First-principles data

| compound | symmetry | functional | result |
|---|---|---|---|
| V2CoGa | P4/mmm | r²SCAN | average Bader volume of V 11.0 Å3; average Bader volume of Co 14.0 Å3; average Bader volume of Ga 15.0 Å3 |
| Cr3Si | Pm-3n | r²SCAN | average Bader volume of Cr 10.5 Å3; average Bader volume of Si 14.3 Å3 |
| manganese vanadium selenide Mn<sub>2</sub>VSe<sub>3</sub> | P2<sub>1</sub>/m | r2SCAN+rVV10 | average Bader volume of Mn 13.5 Å3; average Bader volume of V 11.8 Å3; average Bader volume of Se 29.8 Å3 |
| magnesium manganese vanadium oxide Mg<sub>2</sub>MnVO<sub>6</sub> | P1 | r2SCAN+U | average Bader volume of Mg 4.6 Å3; average Bader volume of Mn 7.9 Å3; average Bader volume of V 6.3 Å3; average Bader volume of O 12.7 Å3 |